DFT results

a dielectric-dependent hybrid + SOC run on NaTaₓSb₁₋ₓO₃ (x = 0.5)–LaAlₓSc₁₋ₓO₃ (x = 0.5) heterointerface on a (001) LaAl₀.₅Sc₀.₅O₃ substrate finished: valence band offset of NaTa₀.₅Sb₀.₅O₃ with respect to LaAl₀.₅Sc₀.₅O₃ = -0.481 eV, computed band gap Eg of NaTa₀.₅Sb₀.₅O₃ = 5.165 eV, computed band gap Eg of LaAl₀.₅Sc₀.₅O₃ = 6.399 eV
dielectric-dependent PBE0 run on a-Y₀.₆Er₀.₄O₁.₅/SiGe insulator-semiconductor interface (remark: a learned potential made the glass; this method failed its lab check; 4f levels left out) finished: computed energy gap of the insulator = 5.606 eV